Q: What does r²SCAN+rVV10 give for a C atom (in a molecule with no bond to the surface; bonded to N and 3 C; one of 2 alike) of intact adsorbed Mo(NtBu)2(NMe2)2 on (101) surface of α-cristobalite SiO2 with a single-silanol density of 4.9 nm⁻² (coverage 0.61 × 10¹⁴ cm⁻²)?
A: The bond length C-N is 1.46 Å, the bond length C-C is 1.53 Å and the height above the adsorbate-free surface's top heavy atom is 2.8 Å.

Q: What does r²SCAN+rVV10 give for an S atom (in SH; bonded to H, and to Hf of the surface; accepting 2 H bonds from O) of reacted H2S (split into SH (on Hf) and H (on O)) on hydroxyl-terminated monoclinic HfO2 (-111) (terminal OH: 2.3 nm⁻², bridging OH: 2.3 nm⁻², H2O: 2.3 nm⁻²) (coverage 0.76 × 10¹⁴ cm⁻²) (remark: other products may be lower)?
A: The bond length S-H is 1.34 Å, the bond length S-Hf (to the surface) is 2.67 Å, the shortest hydrogen-bond length from H to its acceptor (accepted from O) is 2.07 Å and the height above the adsorbate-free surface's top heavy atom is 0.6 Å.